Within vdW-DF2, Hf4ZnN2S (space group P-6m2) (remark: doubtful: it includes the strain energy of another functional's geometry) is found to have a heat of formation of -1.23 eV per atom.

Within PBEsol, Tl2PdCl3Br (space group Amm2, orthorhombic) (-1.6% uniaxial strain along [001]) is found to have a total (electronic + ionic) dielectric constant of 12.9.